DFT results

formula, system, functional, remark, result
gaseous SnEt4, name: tetraethyltin, binary-encounter-Bethe (BEB) theory on Hartree-Fock orbitals with an ωB97M-V threshold, not checked against measurements, peak electron-impact TICS 27.1 Å²; electron energy at the ionization cross section maximum 70 eV
rutile-structured TiO2, "(101) film strained 25% of the way to the lattice of SnO2, space group P21/c, the ideal rutile cell's axes", DFT (LDA), the same calculation in r2SCAN+rVV10 missed its lab check; its symmetry isn't settled; r2SCAN+rVV10 missed a lab check of how strain shifts anatase's soft mode; undoped rutile TiO2 comes out much too soft, soft-mode frequency (E ∥ a) 67 cm-1; b-axis soft-mode frequency 77 cm-1; soft-mode frequency ωs in the c direction 67 cm-1; Δε_soft/ε_ion along a 0.64; proportion of the ionic dielectric response along b arising from the soft phonon 0.37; proportion of the ionic dielectric response along c arising from the soft phonon 0.84